Calculated properties

When zinc-blende GaN in F-43m is calculated with HSE06, the p-type Fermi surface complexity factor calculated with the HSE06 hybrid functional is 4.0, the smallest principal hole effective mass (HSE06) is 0.96 m_e, the maximum effective mass of holes over all directions with the HSE06 hybrid functional is 0.96 m_e, the minimum same-k energy spacing between the topmost valence band and the next near the valence band maximum in HSE06 is 0.00 eV, the assured valence-band Fermi surface complexity factor N$_{v}$*K* from HSE06 is 4.0 and the assured valence-band density of states effective mass at the HSE06 level is 2.42 m_e.
When α-Zn$_{2}$BaAs$_{2}$ in Pnma, no. 62 is calculated with HSE06, the p-type Fermi surface complexity factor calculated with the HSE06 hybrid functional is 1.0, the smallest principal hole effective mass (HSE06) is 0.18 m_e, the maximum effective mass of holes over all directions with the HSE06 hybrid functional is 0.75 m_e, the minimum same-k energy spacing between the topmost valence band and the next near the valence band maximum in HSE06 is 0.14 eV, the assured valence-band Fermi surface complexity factor N$_{v}$*K* from HSE06 is 1.0 and the assured valence-band density of states effective mass at the HSE06 level is 0.36 m_e.
We ran HSE06 on PtCuSbS$_{3}$ in P2$_{1}$2$_{1}$2$_{1}$, no. 19 and found that its p-type Fermi surface complexity factor calculated with the HSE06 hybrid functional is 1.6, its smallest principal hole effective mass (HSE06) is 0.85 m_e, its maximum effective mass of holes over all directions with the HSE06 hybrid functional is 1.52 m_e, its minimum same-k energy spacing between the topmost valence band and the next near the valence band maximum in HSE06 is 0.07 eV, its assured valence-band Fermi surface complexity factor N$_{v}$*K* from HSE06 is 1.2 and its assured valence-band density of states effective mass at the HSE06 level is 1.18 m_e.
When Pb5Te4Se in I4/mmm is calculated with HSE06, the p-type Fermi surface complexity factor calculated with the HSE06 hybrid functional is 5.4, the smallest principal hole effective mass (HSE06) is 0.06 m_e, the maximum effective mass of holes over all directions with the HSE06 hybrid functional is 0.09 m_e, the minimum same-k energy spacing between the topmost valence band and the next near the valence band maximum in HSE06 is 0.10 eV, the assured valence-band Fermi surface complexity factor N$_{v}$*K* from HSE06 is 5.4 and the assured valence-band density of states effective mass at the HSE06 level is 0.21 m_e.
We ran HSE06 on chalcopyrite BeGeAs$_{2}$ and found that its p-type Fermi surface complexity factor calculated with the HSE06 hybrid functional is 1.3, its smallest principal hole effective mass (HSE06) is 0.33 m_e, its maximum effective mass of holes over all directions with the HSE06 hybrid functional is 0.36 m_e, its minimum same-k energy spacing between the topmost valence band and the next near the valence band maximum in HSE06 is 0.03 eV, its assured valence-band Fermi surface complexity factor N$_{v}$*K* from HSE06 is 1.3 and its assured valence-band density of states effective mass at the HSE06 level is 0.42 m_e.
We ran HSE06 on HfCu$_{2}$Ca$_{2}$S$_{5}$ in C2/m, no. 12 and found that its p-type Fermi surface complexity factor calculated with the HSE06 hybrid functional is 1.4, its smallest principal hole effective mass (HSE06) is 0.39 m_e, its maximum effective mass of holes over all directions with the HSE06 hybrid functional is 2.49 m_e, its minimum same-k energy spacing between the topmost valence band and the next near the valence band maximum in HSE06 is 0.08 eV, its assured valence-band Fermi surface complexity factor N$_{v}$*K* from HSE06 is 1.4 and its assured valence-band density of states effective mass at the HSE06 level is 0.96 m_e.
When Dy2S3 in Pnma is calculated with HSE06 (remark: without spin-orbit coupling), the p-type Fermi surface complexity factor calculated with the HSE06 hybrid functional is 1.2, the smallest principal hole effective mass (HSE06) is 0.40 m_e, the maximum effective mass of holes over all directions with the HSE06 hybrid functional is 1.69 m_e, the minimum same-k energy spacing between the topmost valence band and the next near the valence band maximum in HSE06 is 0.27 eV, the assured valence-band Fermi surface complexity factor N$_{v}$*K* from HSE06 is 1.2 and the assured valence-band density of states effective mass at the HSE06 level is 0.76 m_e.
We ran HSE06 on thallium gallium ditelluride (TlGaTe$_{2}$) in I4/mcm, no. 140 and found that its p-type Fermi surface complexity factor calculated with the HSE06 hybrid functional is 2.8, its smallest principal hole effective mass (HSE06) is 0.32 m_e, its maximum effective mass of holes over all directions with the HSE06 hybrid functional is 3.78 m_e, its minimum same-k energy spacing between the topmost valence band and the next near the valence band maximum in HSE06 is 0.55 eV, its assured valence-band Fermi surface complexity factor N$_{v}$*K* from HSE06 is 2.8 and its assured valence-band density of states effective mass at the HSE06 level is 0.92 m_e.
We ran HSE06 on monoclinic hafnium dioxide in P2$_{1}$/c, no. 14 and found that its p-type Fermi surface complexity factor calculated with the HSE06 hybrid functional is 1.7, its smallest principal hole effective mass (HSE06) is 1.56 m_e, its maximum effective mass of holes over all directions with the HSE06 hybrid functional is 14.21 m_e, its minimum same-k energy spacing between the topmost valence band and the next near the valence band maximum in HSE06 is 0.17 eV, its assured valence-band Fermi surface complexity factor N$_{v}$*K* from HSE06 is 1.5 and its assured valence-band density of states effective mass at the HSE06 level is 2.81 m_e.
We ran HSE06 on AgAsS$_{2}$ in R$\bar{3}$, no. 148 and found that its p-type Fermi surface complexity factor calculated with the HSE06 hybrid functional is 4.6, its smallest principal hole effective mass (HSE06) is 1.78 m_e, its maximum effective mass of holes over all directions with the HSE06 hybrid functional is 1.89 m_e, its minimum same-k energy spacing between the topmost valence band and the next near the valence band maximum in HSE06 is 0.01 eV, its assured valence-band Fermi surface complexity factor N$_{v}$*K* from HSE06 is 4.6 and its assured valence-band density of states effective mass at the HSE06 level is 5.08 m_e.
When chalcopyrite zinc silicon diarsenide in I$\bar{4}$2d, no. 122 is calculated with HSE06, the p-type Fermi surface complexity factor calculated with the HSE06 hybrid functional is 0.9, the smallest principal hole effective mass (HSE06) is 0.27 m_e, the maximum effective mass of holes over all directions with the HSE06 hybrid functional is 0.42 m_e, the minimum same-k energy spacing between the topmost valence band and the next near the valence band maximum in HSE06 is 0.05 eV, the assured valence-band Fermi surface complexity factor N$_{v}$*K* from HSE06 is 0.9 and the assured valence-band density of states effective mass at the HSE06 level is 0.33 m_e.
We ran HSE06 on SnCdAg$_{2}$SeS$_{3}$ in Cm, no. 8 and found that its p-type Fermi surface complexity factor calculated with the HSE06 hybrid functional is 2.1, its smallest principal hole effective mass (HSE06) is 0.30 m_e, its maximum effective mass of holes over all directions with the HSE06 hybrid functional is 4.16 m_e, its minimum same-k energy spacing between the topmost valence band and the next near the valence band maximum in HSE06 is 0.03 eV, its assured valence-band Fermi surface complexity factor N$_{v}$*K* from HSE06 is 2.1 and its assured valence-band density of states effective mass at the HSE06 level is 1.05 m_e.
We ran HSE06 on Al$_{2}$BaTe$_{4}$ in P4/nbm, no. 125 and found that its p-type Fermi surface complexity factor calculated with the HSE06 hybrid functional is 1.1, its smallest principal hole effective mass (HSE06) is 0.43 m_e, its maximum effective mass of holes over all directions with the HSE06 hybrid functional is 1.04 m_e, its minimum same-k energy spacing between the topmost valence band and the next near the valence band maximum in HSE06 is 0.02 eV, its assured valence-band Fermi surface complexity factor N$_{v}$*K* from HSE06 is 1.1 and its assured valence-band density of states effective mass at the HSE06 level is 0.75 m_e.
We ran HSE06 on Ga$_{2}$SbP in I$\bar{4}$2d, no. 122 and found that its p-type Fermi surface complexity factor calculated with the HSE06 hybrid functional is 0.9, its smallest principal hole effective mass (HSE06) is 0.29 m_e, its maximum effective mass of holes over all directions with the HSE06 hybrid functional is 0.44 m_e, its minimum same-k energy spacing between the topmost valence band and the next near the valence band maximum in HSE06 is 0.08 eV, its assured valence-band Fermi surface complexity factor N$_{v}$*K* from HSE06 is 0.9 and its assured valence-band density of states effective mass at the HSE06 level is 0.35 m_e.
When SnAu$_{2}$CdTe$_{2}$Se$_{2}$ in C2, no. 5 is calculated with HSE06, the p-type Fermi surface complexity factor calculated with the HSE06 hybrid functional is 1.3, the smallest principal hole effective mass (HSE06) is 0.39 m_e, the maximum effective mass of holes over all directions with the HSE06 hybrid functional is 1.71 m_e, the minimum same-k energy spacing between the topmost valence band and the next near the valence band maximum in HSE06 is 0.18 eV, the assured valence-band Fermi surface complexity factor N$_{v}$*K* from HSE06 is 1.3 and the assured valence-band density of states effective mass at the HSE06 level is 0.81 m_e.
When SrMg2Sb2 in P-3m1 is calculated with HSE06, the p-type Fermi surface complexity factor calculated with the HSE06 hybrid functional is 1.4, the smallest principal hole effective mass (HSE06) is 0.42 m_e, the maximum effective mass of holes over all directions with the HSE06 hybrid functional is 0.44 m_e, the minimum same-k energy spacing between the topmost valence band and the next near the valence band maximum in HSE06 is 0.01 eV, the assured valence-band Fermi surface complexity factor N$_{v}$*K* from HSE06 is 1.4 and the assured valence-band density of states effective mass at the HSE06 level is 0.55 m_e.